Computed values

We ran vdW-DF2 on a (110)-cut slab of ScInN2 (film thickness ~9 Å, {100}-oriented with respect to the parent cubic axes, Ga in place of the outermost Sc) and found that its E_vac − E_F is 4.80 eV.
We ran DFT (r2SCAN) on a (110)-oriented Zr5Te4 surface in I4/m (t_film = 7.6 Å) and found that its E_vac − E_F is 3.63 eV.
We ran DFT (LDA) on a (001)-cut slab of Mg2Zn (thickness ≈ 10 Å, indexed as {0001} in the underlying hexagonal cell, Cd substituted for the outermost Mg) and found that its E_vac − E_F is 4.42 eV.
When a (11-20)-oriented AuCuSn2 surface in P-6m2 (t_film = 6.3 Å) is calculated with DFT (r2SCAN), the E_vac − E_F is 4.33 eV.
When a (010)-oriented orthorhombic WP2 surface (t_film = 11.1 Å) is calculated with DFT (PBEsol), the E_vac − E_F is 4.94 eV.
We ran DFT (PBE) on the (110) surface of WMoGeSi3 in P4mm (9.1 Å film) and found that its E_vac − E_F is 4.30 eV.
When a (0001)-oriented Mg3Sn surface in P63/mmc (t_film = 7.7 Å) is calculated with DFT (PBE), the E_vac − E_F is 3.30 eV.
We ran DFT (PBEsol) on a (100)-oriented BaAl4 surface in I4/mmm (t_film = 13.7 Å) and found that its E_vac − E_F is 3.49 eV.
When a (010)-oriented InGaN2 surface in R-3m (t_film = 7.9 Å) is calculated with DFT (r2SCAN), the E_vac − E_F is 4.55 eV.
When a (100)-oriented Sc3CoC4 surface in Immm (t_film = 5.1 Å) is calculated with DFT (PBEsol), the E_vac − E_F is 3.92 eV.
We ran DFT (PBEsol) on the (11-20) surface of CoCuAl3 in P3m1 (6.1 Å film) and found that its E_vac − E_F is 4.73 eV.
We ran DFT (PBEsol) on the (111) surface of L12 AuCu3 in Pm-3m (6.4 Å film) and found that its E_vac − E_F is 4.99 eV.
We ran DFT (LDA) on the (110) surface of NiCuAl2 in P4/mmm (4.1 Å film) and found that its E_vac − E_F is 4.84 eV.
When the (110) surface of TiNbGe4 in F222 (6.6 Å film) is calculated with DFT (PBE), the E_vac − E_F is 4.34 eV.
When a (11-20)-oriented CuPt-ordered InGaSb2 surface in R3m (t_film = 6.6 Å) is calculated with PBE+D3(BJ), the E_vac − E_F is 4.58 eV.
When a (100)-oriented FeCo4 surface in C2/m (t_film = 10.7 Å) is calculated with DFT (PBEsol), the E_vac − E_F is 4.75 eV.
When the (001) surface of orthorhombic NiGe in Pnma (11.5 Å film) is calculated with DFT (PBEsol), the E_vac − E_F is 4.45 eV.
We ran DFT (PBEsol) on the (10-11) surface of Sn4As3 in R-3m (3.5 Å film) and found that its E_vac − E_F is 4.42 eV.
When a sheet of Janus PtSSe in P3m1 (4 layers) is calculated with DFT (PBEsol) (remark: doubtful), the E_vac − E_F is 4.43 eV.
When a (001)-oriented W2MoSi6 surface in C222 (t_film = 13.3 Å) is calculated with DFT (PBEsol), the E_vac − E_F is 4.35 eV.
We ran PW91 on a (001)-oriented Na4IrO4 surface in I4/m (t_film = 4.7 Å) and found that its E_vac − E_F is 2.90 eV.
We ran DFT (PBEsol) on a (010)-oriented RuVO4 surface in P21/c (t_film = 9.5 Å) and found that its E_vac − E_F is 5.44 eV.
We ran DFT (LDA) on a (010)-cut slab of WGeSi (thickness ≈ 8 Å, indexed as {001} in the underlying tetragonal cell) and found that its E_vac − E_F is 4.51 eV.
When the (0001) surface of trigonal Te in P3121 (9.9 Å film) is calculated with rSCAN, the E_vac − E_F is 4.67 eV. As measured, Te (P3121) has a work function of 4.72 eV.
When the (11-20) surface of Pb2SSe in R-3m (6.5 Å film) is calculated with DFT (PBE), the E_vac − E_F is 4.33 eV.
We ran DFT (LDA) on the In_Si defect in a sheet of SiTe2 (14.3% In-doped) and found that its E_vac − E_F is 4.96 eV.
We ran DFT (PBEsol) on a (100)-oriented Al3Sn surface in I4/mmm (t_film = 10.6 Å) and found that its E_vac − E_F is 4.19 eV.
When a (100)-oriented WTi5C6 surface in C2/m (t_film = 19.2 Å) is calculated with DFT (r2SCAN), the E_vac − E_F is 4.03 eV.
When a (100)-oriented SnGe surface in Fmmm (t_film = 8.2 Å) is calculated with DFT (PBE), the E_vac − E_F is 4.22 eV.
We ran PBE+D3(BJ) on a (10-10)-oriented Al2InN3 surface in P-3m1 (t_film = 7.9 Å) and found that its E_vac − E_F is 4.58 eV.
We ran DFT (PBEsol) on a (11-20)-cut slab of SrMg2CO (film thickness ~8 Å, plane indexed on the ordered lattice) and found that its E_vac − E_F is 2.94 eV.
We ran BLYP+SOC on a (110)-oriented W surface in Im-3m (t_film = 6.7 Å) and found that its E_vac − E_F is 4.49 eV. As measured, the (110) surface of W (Im-3m) has a work function of 5.3 eV (single crystal, (110) face, approximate consensus of macroscopic specimens).